Simulation summary

Compound & Symmetry & Theory & Formation enthalpy [eV atom⁻¹] \\
\hline
FeNiB & Fmmm & PET-OMat-S (machine-learned potential) & -0.3 \\